compound  case  method  remark  segregation energy from a substitutional site in bulk TiN (negative if bound) [eV]
O substituting for N at the Σ13 (510)[001] symmetric tilt grain boundary in rock-salt TiN  solute swapped for a N atom 1.6 Å from the plane of the boundary, one per 0.91 nm² of boundary area  r2SCAN meta-GGA  not checked against measurements  -0.27